Simulation summary

1. InNi₄Pd (F4̄3m): DFT-r2SCAN unscreened free-carrier plasma energy ħω_p 5.24 eV, plasmonic quality factor −ε1/ε2 at 633 nm 0.49, fraction of incident sunlight absorbed by an opaque specimen 33 %, T_vis of a 10 nm film 26 %, average interband dielectric loss factor ε″ over the 800–2500 nm band 37
2. RhPt4Cu3 (I4/mmm): DFT-r2SCAN unscreened free-carrier plasma energy ħω_p 4.52 eV, minimum Drude plasma frequency over polarization directions 3.49 eV, lowest volume plasmon energy Ep 22.70 eV, plasmonic quality factor −ε1/ε2 at 633 nm 0.69, fraction of incident sunlight absorbed by an opaque specimen 26 %, T_vis of a 10 nm film 17 %
3. Al₂Ga₃Zn₂ (Immm): DFT-r2SCAN unscreened free-carrier plasma energy ħω_p 8.46 eV, minimum Drude plasma frequency over polarization directions 7.13 eV, lowest volume plasmon energy Ep 14.09 eV, plasmonic quality factor −ε1/ε2 at 633 nm 1.1, fraction of incident sunlight absorbed by an opaque specimen 16 %, T_vis of a 10 nm film 9 %
4. GaLa₂Pt₄Si₃ (P4̄m2): DFT-r2SCAN unscreened free-carrier plasma energy ħω_p 4.31 eV, minimum Drude plasma frequency over polarization directions 1.94 eV, lowest volume plasmon energy Ep 15.62 eV, plasmonic quality factor −ε1/ε2 at 633 nm 0.28, fraction of incident sunlight absorbed by an opaque specimen 42 %, T_vis of a 10 nm film 38 %